{"compound": "ferroelectric o-phase (Pca21) Hf0.5Zr0.5O2 (001) layer between two grounded W (110) contacts", "system": "8 cation planes thick, ordered alloy, bcc W strained to fit the film, abrupt single-domain model, polarization counted from cubic fluorite, with Sr in place of all the outermost cations and 1 O removed for each outermost cation at its top interface", "method": "PBEsol with a finer k-mesh on r²SCAN+rVV10 geometries", "remark": "not checked against measurements; an energy is sensitive to the k-mesh", "energy difference between the polarities (polarized up minus down) [J/m²]": 0.04}
{"compound": "ferroelectric o-phase (Pca21) HfO2 (001) layer between two grounded W (110) contacts", "system": "8 cation planes thick, bcc W strained to fit the film, abrupt single-domain model, polarization counted from cubic fluorite, with 1/2 O removed for each outermost cation at its top interface", "method": "PBEsol with a finer k-mesh on r²SCAN+rVV10 geometries", "remark": "not checked against measurements", "energy difference between the polarities (polarized up minus down) [J/m²]": 0.21}